First-principles data

When the nitrogen-on-oxygen substitutional defect in amorphous indium-gallium-zinc oxide (In:Ga:Zn molar ratio of 1:2:1) (at an O site originally bonded to Ga at 1.85 Å, Ga at 1.86 Å, In at 2.22 Å) is calculated with DFT-HSE06 (remark: a learned potential made the glass; not checked against measurements, and a related check on crystals missed; one site in one model; includes a lasting rearrangement of the glass), the reaction energy of filling the O vacancy (negative if favourable) (from ½N2, charge 0 when empty and -1 when filled, Fermi level at the conduction band minimum) is -0.28 eV and the reaction energy of filling the O vacancy (negative if favourable) (from ½N2, charge +2 when empty and -1 when filled, Fermi level at the conduction band minimum) is 0.43 eV.